{"formula": "gaseous Al2(C5H10N)2H4 in the saturated vapor over solid Al2(C5H10N)2H4 (C5H10N has SMILES C1CC[N-]CC1)", "case": "molecular solid crystallizing in P21/c, primitive cell containing 2 formula units", "xc": "PBE0-D4//rev-vdW-DF2", "remark": "the same calculation in rev-vdW-DF2 missed its lab check on differences between like compounds; melting and decomposition are ignored; this method overstates metal-organics' vapor pressures, on average over tenfold; a very soft mode may overstate the entropy and pressure", "mole fraction (at the temperature where the vapor pressure is 1 Torr)": 1}
{"formula": "amorphous SiO2 with 4.1 OH per nm²", "case": "3-hexyne adsorbed, 1.45 nm² cell, gas at 10 Pa", "xc": "transition-state theory on r2SCAN+rVV10", "remark": "not checked against measurements; one patch of a glass that a learned potential made; the slab has a lower form", "log10 of the equilibrium fractional coverage by the intact molecule, ignoring reactions (250 °C)": -4.7}
{"formula": "amorphous In-Ga-Zn oxide (In:Ga:Zn = 1:4:1)", "case": "Zn atom (bonded to 4 O; 3.95 Å from the defect) at an O vacancy holding one H (charge -1; as H on metal; the missing O was bonded to 3 Ga; nearest metals Ga at 1.5 Å, Ga at 1.6 Å, Ga at 2.1 Å, Ga at 2.7 Å and Ga at 3.4 Å)", "xc": "LAK on r2SCAN geometries", "remark": "such values missed their lab check; a learned potential made the glass; metals trap two of the electrons, and in HSE06 such forms are almost never as stable as charge +1", "quadrupole coupling C_Q of ⁶⁷Zn [MHz]": 25.4}
{"formula": "the gas-phase dissociative electron attachment e⁻ + CF3CN → CF3 + CN⁻", "case": "parent molecule: trifluoroacetonitrile", "xc": "PBE0-D3(BJ)//ωB97X-D3(BJ)", "remark": "not checked against measurements", "thermochemical threshold energy at 0 K [eV]": 0.97}
{"formula": "gaseous Ti(NH2)2(NMe2)", "case": "name: diamido(dimethylamido)titanium", "xc": "PBE0-D3(BJ)//ωB97X-D3(BJ)", "remark": "not checked against measurements", "vertical ionization energy [eV]": 6.19, "adiabatic ionization energy [eV]": 6.04}
{"formula": "*AlH(CH3)2 → *Al(CH3)2 + *H on the Al/Co-terminated CoAl(110) facet", "xc": "rev-vdW-DF2", "remark": "this method missed its lab check; it probably has a faster way to split", "activation barrier from the adsorbed reactant [eV]": 0.03, "energy of the transition state relative to the gas-phase reactant [eV]": -2.53}
{"formula": "one tin atom incorporated on the cobalt sublattice of CoSi at 0.9 Å below the Co/Si-terminated (100) face", "case": "off-site relaxation of Sn", "xc": "RPBE on rescaled rev-vdW-DF2 geometries", "remark": "the same calculation in rev-vdW-DF2 missed its lab check on pure metals; the clean slab may be magnetic", "substitution energy (Sn taken from solid α-Sn, Co returned to ferromagnetic solid Co) [eV]": 0.52}
{"formula": "Al2SiO5 film on the GaN(0001) substrate", "case": "N atom (bonded to 1 H at 1.02 Å and 3 Ga at 1.94 to 1.96 Å; 1.0 Å into the GaN from the interface at the N face (000-1) of GaN) in a stack", "xc": "r2SCAN ΔSCF on HSE06 geometries", "remark": "atoms' shifts narrowly missed their lab check; one small model of the interface", "core-level N 1s binding-energy shift (relative to the mean line inside the GaN) [eV]": 0.95}
{"formula": "monoclinic zirconium(IV) oxide", "sg": "P21/c, monoclinic", "case": "Sn interstitial, ground-state configuration along the migration path", "xc": "PBEsol", "remark": "not checked against measurements", "relaxation volume (charge +4, Fermi level at the valence band top) [Å³]": 13.5, "relaxation volume (charge +4, Fermi level at the conduction band bottom) [Å³]": 17.3}
{"formula": "amorphous HfO2 surface with 6.7 OH groups per nm² following the reaction MoCl5 → MoCl4* + Cl*", "case": "reaction MoCl4* + H2 → MoHCl3* + HCl, A = 1.19 nm² per cell", "xc": "r2SCAN+rVV10", "remark": "one patch of a glass that a learned potential made", "H-Cl distance at the transition state (a bond that the reaction forms) [Å]": 1.60, "Mo-H distance at the transition state (a bond that the reaction forms) [Å]": 1.86, "H-H distance at the transition state (a bond that the reaction breaks) [Å]": 0.94, "Mo-Cl distance at the transition state (a bond that the reaction breaks) [Å]": 3.16, "lower bound on the transition state's imaginary frequency [cm-1]": 200, "zero-point correction to the transition-state energy (relative to the separated reactants) [eV]": 0.11}
{"formula": "tungstenite (tungsten(IV) sulfide)", "sg": "P63/mmc, hexagonal", "case": "Bi-for-W substitution, μi = μi(pure element) for every species", "xc": "r2SCAN+rVV10 with HSE06 band edges", "remark": "not converged with the cell's size; a lower state may be missing; not checked against measurements", "formation energy with Fermi level in mid gap [eV]": 6.00, "most stable charge with Fermi level in mid gap [e]": -1}
{"formula": "clean W(110)", "case": "reaction Hf(NMe2)4 → C8H23HfN4* + H* (by C-H scission; Hf(NMe2)4 = tetrakis(dimethylamido)hafnium) at a full inhibitor layer of p-toluidine (bound by toluidine → C7H8N* + ½ H2; 2.0 per nm²), less one molecule per cell,, supercell area 1.48 nm², p_gas = 10 Pa", "xc": "transition-state theory on r2SCAN+rVV10", "remark": "not checked against measurements; assumes that the H is carried off; with estimated vibrations", "log10 of the net rate per site in s⁻¹, ignoring competing reactions (150 °C)": 3.8, "log10 of the net rate per site in s⁻¹, ignoring competing reactions (250 °C)": 2.0, "log10 of the net rate per site in s⁻¹, ignoring competing reactions (350 °C)": 0.6}
{"formula": "CHNH* dissociation into CH* and NH* on Ru(10-15)", "xc": "harmonic transition-state theory on RPBE//rev-vdW-DF2", "log10 of the forward rate constant in s⁻¹ (200 °C)": 4.7, "log10 of the forward rate constant in s⁻¹ (300 °C)": 6.2, "log10 of the forward rate constant in s⁻¹ (400 °C)": 7.3, "log10 of the backward rate constant in s⁻¹ (300 °C, per site at unit coverages)": 0.3}
{"formula": "otherwise clean 2×1-reconstructed Ge(001) under an in-plane strain of −1.5%", "case": "reaction BH2* → BH* + H* (decomposition of an adsorbed fragment; the group's H moves to a surface Ge atom that is three or more bonds from its site, and its B atom bonds to a surface Ge atom that is two bonds from its site) at the two atoms of one dimer (Ge-BH2 and Ge-H), A = 2.48 nm² per surface cell", "xc": "r2SCAN+rVV10", "remark": "this method missed its lab check on barriers; a state with two lone dangling bonds may have a lower, spin-polarized form; the surface rearranged as it relaxed", "activation barrier [eV]": 1.91, "reverse barrier [eV]": 1.45}
{"formula": "Mo", "sg": "Im-3m", "case": "step along [01-1] (that of faces tilted towards (111)) on the (211) surface, unreconstructed, one layer high, from the vicinal (322) surface with terraces 9.0 Å wide", "xc": "r2SCAN+rVV10 on rescaled PBEsol geometries", "remark": "rough, as it depends on the slab's thickness; such dipoles came out smaller than the few measured ones", "step dipole moment per period (positive if it lowers the work function) [D]": 0.129}
{"formula": "added ruthenium atom in amorphous SiOₓ at x = 1.5", "case": "q = -1, midgap Fermi level, mean over the most stable site in each supercell", "xc": "PBEsol on r2SCAN geometries", "remark": "not checked against measurements; the glass is a bond-switching model", "solution energy (against bulk Ru) [eV]": 2.25, "solution energy (against a free Ru atom) [eV]": -5.52}
{"formula": "AlN(10-10), with one F on each top Al and one H on each top N", "case": "Hf atom (bonded to 4 Cl, and to 2 F of the surface) of intact adsorbed HfCl4, coverage 1.08 per nm²", "xc": "r2SCAN ΔSCF on r2SCAN+rVV10 geometries", "remark": "not checked against measurements; less sure for a transition metal in a compound", "core-level Hf 4f7/2 binding-energy shift (relative to Hf bonded to 4 Cl in gaseous HfCl4) [eV]": -1.17, "initial-state part of the Hf 4f7/2 shift (relative to Hf bonded to 4 Cl in gaseous HfCl4) [eV]": -0.23, "final-state (screening) part of the Hf 4f7/2 shift (relative to Hf bonded to 4 Cl in gaseous HfCl4) [eV]": -0.94}
{"formula": "rutile-phase TiO2 containing 2 La in place of Ti and 1 vacant O site per 8 formula units", "case": "SnO2-clamped (110) epitaxial film, most stable arrangement identified, space group P1, ideal rutile axis convention with a ≤ b", "xc": "PBEsol on r2SCAN+rVV10 geometries", "remark": "this method missed its lab check; the rutile cell is probably only metastable; the rutile cell is partly reconstructed; for one orientation of the dopants", "optical permittivity along a": 4.93, "optical permittivity along b": 5.03, "optical permittivity along c": 5.30}
{"formula": "4-layer MoSe2 with AbA BcB AbA BcB stacking", "case": "stacking written from the bottom layer up, anion sites capitalized, field D/ε0 applied normal to the layers, positive toward the top, no relaxation in the field", "xc": "r2SCAN+rVV10", "remark": "not checked against measurements", "out-of-plane electronic polarizability per area over ε0 (slope of the potential step against the field) [Å]": 22.35}
{"formula": "cerium-doped ZrO2 in the polar Pca2_1 phase, Ce on 3.12% of cation sites", "case": "σ = 0, Zr31CeO64 SQS (one configuration), lowest path found for P reversal of 32 f.u., no constraint on the path", "xc": "HSE06 on r2SCAN+rVV10 geometries", "remark": "not checked against measurements", "switching barrier [meV per formula unit]": 34.9}
{"formula": "unimolecular decomposition of TaClBr3(g) to TaClBr2(g) and Br(g)", "xc": "B2GP-PLYP-D3(BJ)//ωB97X-D3(BJ)", "remark": "not checked against measurements; a ground state's spin is unsure", "bond dissociation energy at 0 K [eV]": 3.95}
{"formula": "RP-phase Sr3Ti2O7 with 2 Sn_Ti per 2 f.u.", "case": "lowest arrangement found, stress-free, space group P21/m, the ideal Ruddlesden-Popper cell's axes a ≤ b, single domain at 0 K and fixed strain", "xc": "LDA", "remark": "the same calculation in r2SCAN+rVV10 missed its lab check", "lowest principal static permittivity": 17.7, "middle principal static permittivity": 22.3, "highest principal static permittivity": 35.7}
{"formula": "gas-phase dissociative ionization e⁻ + GeCl2(NCMe) → GeCl(NCMe)⁺ + Cl + 2 e⁻", "case": "NCMe: acetonitrile", "xc": "PBE0-D3(BJ)//ωB97X-D3(BJ)", "remark": "not checked against measurements", "thermochemical threshold energy at 0 K [eV]": 10.04}
{"formula": "Sb adatom on a free-standing 1H-TaS2 monolayer containing a single top-layer S vacancy", "xc": "RPBE on rev-vdW-DF2 geometries", "remark": "not checked against measurements", "barrier to pass through the sheet from where it lands (from above) [eV]": 4.13, "barrier to pass through the sheet from where it lands (from below) [eV]": 3.06}